DFT results

Compound & Space group & Functional & Result \\
\hline
C18H30O2 & P-1 & r2SCAN+rVV10 & heat of formation -0.19 eV atom⁻¹ \\
Zr$_{3}$MoRh$_{2}$ & P4/mmm & r2SCAN & bare Drude plasma energy 4.28 eV; minimum principal-axis bare plasma energy ħω_p,min 3.79 eV; position of the lowest plasmon resonance 11.43 eV; fraction of incident sunlight absorbed by an opaque specimen 40 %; luminous transmittance of a 10 nm thick film 20 %; bandwidth of hyperbolic dispersion 0.00 eV \\
ZnCoRhO$_{4}$ & Imma & r2SCAN+U & O 2p orbital occupancy per atom 5.0; occupied O 2p band center relative to the valence band maximum -4.86 eV \\
β-lithium hexafluoroaluminate & - & r2SCAN & m*$_{DOS}$ (electrons) 0.69 mₑ; effective conduction band density of states (300 K) 1.4e+19 cm^-3; energy separation to the next conduction band 1.13 eV; hole mass 43 mₑ; hole DOS effective mass 24 mₑ; VB effective density of states at room temperature 2.9e+21 cm^-3 \\